DFT results

r2SCAN gives monoclinic lithium magnesium germanate (No. 13) a ρ_calc of 4.15 g/cc, an energy relative to competing phases of 30 meV atom⁻¹ and an E_coh of 4.84 eV atom⁻¹.